Within HSE06 hybrid DFT, the point defect Bi<sub>P</sub> in ordered Ga<sub>0.75</sub>Al<sub>0.25</sub>P (P-43m, no. 215) (alloy with an ordered atomic arrangement) is found to have a d<sub>min</sub>(Bi–Al), q = 0 of 2.59 Å and a Bi off-site displacement, q = 0 of 0.02 Å.